Simulation summary

At the the study of doping limits (r2SCAN, against HSE06's band edges) level, I3KSn (Pnma) shows a p-type Fermi-level pinning energy above the valence-band maximum of -0.59 eV and an n-type doping limit below the conduction band minimum of 1.04 eV.
At the the study of doping limits (r2SCAN, against HSE06's band edges) level, geikielite (MgTiO3) (R-3) shows a p-type Fermi-level pinning energy above the valence-band maximum of 2.11 eV and an n-type doping limit below the conduction band minimum of 0.26 eV.